monoclinic LaLu3Cr6O24 (#5)
functional: r2SCAN
theoretical energy gap: 2.29 eV

tetragonal Pt3Ga2Si4 (#139)
functional: r2SCAN
atomic volume: 16.4 Å³/atom